Computed values

α-cristobalite SiO2(101) with 4.9 single silanols per nm², band of the Si-O stretch of OH bonded to Si (mixed with the motion of the slab's own bonds; one mode per cell) at the reacting site before the step O-HfCl3* + H → O-HfCl2* + HCl (earlier: HfCl4 binds at O-H and loses Cl as HCl), 1.6 nm² cell by r2SCAN+rVV10 → average interatomic distance in the bonds that stretch 1.634 Å, Cartesian IFC between the bonded atoms in the bond direction 25.3 eV/Å², assigned motion's contribution to the vibrational band 73 %